Calculated properties

Calculations on the reaction of adsorbed TaNI4 with adsorbed H to form adsorbed TaNI3 and HI on the N-terminated (10-11) surface of ε-TaN with harmonic transition-state theory on rev-vdW-DF2 (remark: this method missed its lab check on barriers; the path's real top is probably higher; only an estimate, as no saddle converged) yield a log10 of the backward rate constant in s⁻¹ (300 °C, per site at unit coverages) of 1.0.
With optB88-vdW//rev-vdW-DF2, we obtain for the reaction Ni(iPr-dad)2(g) + Al(CH3CH(CH2)CH3)3(g) → NiAl(s) + 2 iPr-dad(g) + 3 CH3C(CH2)CH3(g) + 3/2 H2(g) (iPr-dad: 1,4-diisopropyl-1,4-diazabutadiene) (remark: this method missed its lab check, putting depositions too far uphill) an electronic reaction energy of 1.87 eV, a reaction free energy with each gas at 1 bar (200 °C) of -2.15 eV, a reaction free energy with each gas at 1 bar (300 °C) of -2.88 eV and a reaction free energy with each gas at 1 bar (400 °C) of -3.61 eV.
With PBEsol ΔSCF on r2SCAN+rVV10 geometries, we obtain for a surface O atom (bonded to 2 Zr, and to Si of the adsorbate; level with the adsorbate-free surface's top heavy atom) beside reacted SiMe3Cl (split into C3H9Si (on O) and Cl (on Zr)) on fluorinated m-ZrO2(001) with 7.5 bridging F/nm² (coverage 0.93 per nm²) (remark: its lab check passed, but had no case like this; other products may be lower) a core-level O 1s binding energy (from the vacuum level of the adsorbate-free surface, calibrated to one measured line) of 536.82 eV and a core-level O 1s binding-energy shift (relative to the substrate's own line) of 0.60 eV.
With DFT (r2SCAN), we obtain for GB diffusion of Cl in fcc Cu, Σ9 (221)[1-10] symmetric tilt boundary (remark: this method missed its lab check) a migration barrier of the pair of substitutional Cl and a vacancy on Cu sites (along [1-10]) of 0.64 eV, a migration barrier of the pair of substitutional Cl and a vacancy on Cu sites (along [11-4]) of 0.72 eV and a migration barrier of the Cl interstitial or interstitialcy (along [11-4]) of 0.62 eV.